Calculated properties

r2SCAN run on (101̄3)[12̄10] symmetric tilt boundary in hexagonal close-packed Ru, tensile test perpendicular to the GB plane at 0 K with fixed in-plane lattice parameters, 44-site bicrystal 2.7 Å wide at its narrowest, GBs 13 Å apart, E_cut = 450 eV finished: mean lateral stress (at the highest normal stress, tension positive) = 16.4 GPa, shear stress on the boundary plane (at the highest normal stress) = 0.0 GPa